DFT results

At the r2SCAN level, a (113)-oriented FeNiPt6 surface in #123 shows a surface energy of 2.0 J/m2. At the r2SCAN+rVV10 level, a (10-17)-oriented BiMg2N surface in #166 shows a surface energy of 0.8 J/m2. At the the RPA on formation and cohesion (on r2SCAN's orbitals) level, BaS3 in P-421m shows a formation energy by the RPA of -1.31 eV per atom and a cohesive energy by the RPA of 3.81 eV per atom. At the r2SCAN level, Au2GaBO4 in I-4 shows a density of 9.73 g/cm³, an energy above competing phases of 370 meV/atom and a cohesive energy of 4.53 eV/atom.